We ran DFT-r2SCAN on interstitial Ge at the 90° Shockley partial in Si (space group Fd-3m) (Burgers vector 1/6⟨112⟩, line along ⟨110⟩, glide plane (111), core structure: glide set, with the single-period reconstruction, one defect per 15.4 Å of line) (remark: not checked against measurements) and found that its core-site defect level (0/-1) above bulk E_v is 0.52 eV and its Fermi level above the bulk VBM at which the defect in the bulk changes between charge states +2 and 0 is 0.42 eV.

We ran optB86b-vdW on an AbA–BcB–CaC–BcB–CaC–BcB-stacked 6-layer WS2 slab (atomic planes listed from the bottom, A/B/C for anions and a/b/c for cations) (remark: not checked against measurements) and found that its valence band edge referenced to the upper vacuum level is -5.284 eV and its E_CBM w.r.t. the vacuum above the top surface is -4.201 eV.

We ran PBE0-D3(BJ)/SMD//B3LYP-D4 with no outer waters on the H⁺-coupled one-electron reduction of aqueous [TiF(OH)(H2O)4]²⁺ to [TiF(H2O)5]²⁺ (remark: the same calculation in ωB97M-V/SMD missed its lab check; the method's mean absolute error on like measurements is 0.38 V) and found that its standard potential E° vs. SHE is 0.57 V.

We ran r²SCAN+rVV10 on polar orthorhombic (Pca21) ZrO2 with Ga on 6.25% of the cation sites and compensating vacancies on 1.56% of the O sites (clamped to the polar phase's (001) plane at +2% biaxial strain, in its own lowest orientation, one quasi-random Zr30Ga2O63 cell) (remark: not checked against measurements) and found that its total energy difference with respect to the Pca2_1 ferroelectric film is -10.9 meV per formula unit.

We ran r²SCAN ΔSCF on r²SCAN+rVV10 geometries on an O atom (in C5HF6O2; bonded to C, and to 2 Hf of the surface) of reacted hexafluoroacetylacetone (enol) (split into C5HF6O2 (on Hf and O) and H (on O)) on clean monoclinic HfO2(001) slab (0.95 nm⁻² coverage) (remark: its lab check passed, but had no case like this; the surface is metastable, as it has a lower form; other products may be lower) and found that its O 1s BE (vs. E_vac of the adsorbate-free surface, one-point calibration to experiment) is 537.28 eV, its O 1s BE shift from the substrate signal is 1.23 eV, its O 1s CLS in the initial-state approximation, relative to the substrate peak is 0.62 eV and its O 1s XPS shift due to final-state effects, measured from the substrate's own peak is 0.61 eV.

When the aqueous cleavage of the Ge-O bond of Ge(GeH3)2(OH)-OGeH3 (a cluster model of germanium's native oxide) by OH⁻ (3 further explicit waters, etchant at 1 mol/L, associative path) is calculated with B3LYP-D4/C-PCM (remark: this method missed its lab check), the ΔG(lower → upper point) at T = 25 °C using the barrier-determining pair from ωB97M-V is 39.9 kJ mol⁻¹.

We ran rev-vdW-DF2 on solid Cr(C9H10S)(CO)3 (C9H10S has SMILES CC1SCc2ccccc21) (molecular crystal, space group P21, 2 formula units per primitive cell) and found that its volumetric mass density is 1.628 g/cm³, its lattice parameter (unique axis) is 8.798 angstrom and its lowest optic mode frequency at the Brillouin-zone centre is 34 cm⁻¹.

When the reaction As-Se + HF → As-F + H-Se of one molecule with one As-Se bond in vitreous As2Se3 (reacted state of a reactive As–Se bond of 2.43 Å, one chosen for a low product, attacked As bound to 3 Se, leaving Se bound to 2 As, angle 88° to the bond) is calculated with r²SCAN+rVV10 (remark: a learned potential made the glass), the QTAIM charge of the attacked As center is 1.02 e, the atoms-in-molecules (AIM) net charge of the leaving selenium is -0.13 e, the Bader charge of the fluorine from the molecule is -0.71 e and the net Bader charge on the transferring H is 0.01 e.

When gaseous In(NHMe) (name: (methylamido)indium) is calculated with G0W0@ωB97X-D3(BJ)//ωB97X-D3(BJ) (remark: not checked against measurements), the binding energy of the occupied level numbered 8 from the HOMO, degenerate sets counted once is 23.9 eV and the binding energy of the occupied level numbered 9 from the HOMO, degenerate sets counted once is 26.1 eV.

We ran RPBE-D3//r²SCAN+rVV10 on Hf(NMe2)4 adsorbed on GaN(10-10), with one F on each top Ga and one H on each top N (coverage 1.01 per nm², intact) (remark: not checked against measurements; at best metastable, as a reacted form is lower in r2SCAN+rVV10) and found that its adsorption energy (negative if bound) is -1.17 eV.

When oxygen interstitial close to the amorphous Al2O3/amorphous InGaZnO4 interface (in a-InGaZnO4, 0.5 Å from interface 2, nearest neighbours 1 O + 1 Zn (q = +2) and 1 Al + 2 In + 1 Zn (q = -2)) is calculated with DFT-HSE06 (remark: one site in one model), the net spin magnetic moment in charge state +1 is 1 μ_B, the shortest bond length of the O atom, to O, charge state +1 is 1.298 angstrom, the IAO-based partial atomic charge on O at total charge +1 is -0.29 e and the largest atomic Hirshfeld spin population, on O, charge state +1 is 0.47 μ_B.

When the reaction Co(CO)* → Co* + CO* on Si-terminated CoSi2(111) precovered with 16.1 Si per nm² (1.12 nm² cell) is calculated with r²SCAN+rVV10//rev-vdW-DF2 (remark: the same calculation in rev-vdW-DF2 missed its lab check on clean surfaces' barriers; the saddle has no imaginary mode on a rigid slab), the TS energy shift, covered minus clean surface, gas-referenced is 1.28 eV.

When a vacancy on the Ga site near the interface of Si3N4 on both polar surfaces of Al0.25Ga0.75N (interface 1 (Si3N4 against metal-polar (0001) Al0.25Ga0.75N), 0.7 Å into Al0.25Ga0.75N, bonded to 4 N) is calculated with DFT-HSE06 (remark: one site in one model; a metastable level; this method missed its lab check), the defect transition level (0/-1) above E_V of Al0.25Ga0.75N is 1.68 eV, the depth of the (0/-1) level below the Al0.25Ga0.75N conduction band minimum is 2.05 eV, the ε(0/-1) − E_VBM, a-Si3N4 is 0.93 eV and the energy from the 0/-1 transition level up to the amorphous Si3N4 CBM is 3.51 eV.

We ran r²SCAN ΔSCF on HSE06 geometries on an O atom (bonded to 2 Al at 1.79 to 1.98 Å and 1 Zr at 2.04 Å; 4.8 Å from the defect's centre; 0.2 Å into the amorphous Al2O3 from the interface) at an O vacancy (charge 0; 0.9 Å into the amorphous Al2O3 from the interface) in a stack of amorphous ZrO2 on amorphous Al2O3 (remark: atoms' shifts narrowly missed their lab check; one small model of the interface; includes a wider rearrangement of the stack) and found that its ΔE_B(O 1s) relative to the same atom in the defect-free system is 0.14 eV.

When the Zn_In–H_i pair in bixbyite In2O3 (In site surrounded by 6 O atoms averaging 2.19 Å away, m_tot(q = +1) = 1 μB, m_tot(q = 0) = 0 μB, q = 0 not in its ground-state configuration) is calculated with HISS (remark: such values missed their lab check), the emission linewidth at 0 K for electron capture by the +1 charge state is 0.50 eV.

When Hf in place of one Si atom 4.5 Å below the Si-terminated hexagonal MoSi2(10-11) surface is calculated with r²SCAN+rVV10 on rescaled rev-vdW-DF2 geometries (remark: the same calculation in rev-vdW-DF2 missed its lab check on pure metals), the substitution energy of Hf for Si relative to bulk Hf and bulk Si is 1.43 eV.

When Al3Sc (space group #221) (L1_2 structure, at 4 GPa hydrostatic pressure, uniaxial tension along [111], other stresses relaxed, stress and strain measured from the pressurized state) is calculated with DFT-PBEsol (remark: past the first instability in r2SCAN), the tensile stress (true) at 17.5% extension is 19.6 GPa, the tensile stress (true) at 20% extension is 20.0 GPa, the tensile stress (true) at 22.5% extension is 20.2 GPa, the tensile stress (true) at 25% extension is 20.4 GPa, the tensile stress (true) at 27.5% extension is 20.6 GPa and the tensile stress (true) at 30% extension is 20.6 GPa.

We ran rev-vdW-DF2//r²SCAN+rVV10 on the etch step (*Ge)2(*GeI)GeI + Br(g) → (*Ge)2GeIBr + *GeI• (Br• breaking the Ge-Ge dimer bond) on Ge(100)-(2×1) slab fully I-capped at the dimers, one I per dimer atom (A = 1.28 nm² per surface cell) (remark: r2SCAN+rVV10 missed its lab check on barriers; a ligand bridges two atoms, which the equation doesn't show; its electronic state is in doubt; semilocal DFT tends to lower or remove radicals' barriers; the etchant has already bound at the start; the saddle may be that of another motion) and found that its effective barrier, defined as the largest rise from any state to a later state is 0.36 eV.

When polar orthorhombic (Pca21) HfO2 with La on 6.25% of the cation sites and compensating vacancies on 1.56% of the O sites ((001) film at 0% biaxial strain, one quasi-random Hf30La2O63 cell) is calculated with r²SCAN+rVV10, the cell volume normalized per cation site is 33.78 Å3, the average anion off-centring along the polar direction, relative to the fluorite sites is 0.277 angstrom and the σ_in-plane, mean (+ tensile, − compressive) is 0.0 GPa.

When Si2Cl6 adsorbed on the Co/Si-terminated (100) surface of CoSi precovered with 2.6 Me-amd per nm² (1.56 nm² cell, Me-amd: N,N'-dimethylacetamidinate) is calculated with rev-vdW-DF2 (remark: this method missed its lab check on clean surfaces; an adsorbed state may be short-lived; the clean surface's cell may differ in width), the adsorption energy difference from the bare surface (positive if weaker) is 0.40 eV.

We ran r²SCAN on HSE06 geometries on Fe_Y in cubic Y2O3 (space group #206) (charge -2, spin 3/2, on the Y site with 6 O at a mean 2.28 Å, about C1 symmetry, nucleus: Fe with 3 O at 1.96 to 2.14 Å, part of the defect and with the most spin) and found that its net spin within the atom's Voronoi cell is 3.135 electrons.

When Ni3Sn4 (space group C2/m) (Ni3Sn4-type structure, axes b < c < a, β = 105°, in shear on (100) along [010], other stresses relaxed) is calculated with DFT-r2SCAN, the d(Ni–Sn) of the most stretched bond at shear strain γ = 0% is 2.611 angstrom, the d(Ni–Sn) of the most stretched bond at shear strain γ = 1.4% is 2.623 angstrom, the d(Ni–Sn) of the most stretched bond at shear strain γ = 3.5% is 2.643 angstrom, the d(Ni–Sn) of the most stretched bond at shear strain γ = 7% is 2.681 angstrom, the d(Ni–Sn) of the most stretched bond at shear strain γ = 10.5% is 2.723 angstrom and the d(Ni–Sn) of the most stretched bond at shear strain γ = 14% is 2.769 angstrom.

When a Zn atom (bonded to 4 O at 1.98 to 2.03 Å) in amorphous In-Zn mixed oxide with a molar In-to-Zn ratio of 1:3 (non-defective cell, melt-quench realization 7) is calculated with HSE06 on r²SCAN geometries (remark: such values missed their lab check; a learned potential made the glass; the sign means little, as η is near 1), the C_Q (e²qQ/h) of ⁶⁷Zn is 10.4 MHz.

When the Y_Al–V_N pair in w-AlN (charge +2, spin 1/2, about Cs symmetry, nucleus: N with 4 Al at 1.82 to 1.91 Å, 1.82 Å from the atom with the most spin, mean of 2 alike) is calculated with DD-PBE0 on HSE06 geometries (remark: the sign means little, as η is near 1), the e²Qq/h (¹⁴N) is -0.19 MHz.